DFT results

AuIrLi (Imma), -2.4% [100] uniaxial strain by BLYP → electronic DOS in a window of about ±0.2 eV centered on the Fermi energy 0.357 states/eV per atom
MoS3TeW, 2D slab by DFT (r2SCAN) (remark: doubtful) → valence band maximum below the vacuum level 6.05 eV